Computed values

1. Mn$_{3}$Fe$_{7}$ in P3m1, No. 156: MACE-MPA-0 (machine-learned potential) shear modulus (Hill average) 89.68 GPa, Young's modulus (Hill average) 237.0 GPa, elastic constant C11 377.5 GPa, elastic constant C12 193.5 GPa, elastic constant C13 107.4 GPa, elastic constant C33 423.0 GPa
2. Ir5Ga3 in Cmmm: MACE-MPA-0 (machine-learned potential) shear modulus (Hill average) 90.34 GPa, Young's modulus (Hill average) 243.1 GPa, Poisson's ratio (Hill average) 0.345, longitudinal speed of sound in a polycrystal 4.771 km/s, transverse speed of sound in a polycrystal 2.318 km/s, elastic Debye temperature 318.4 K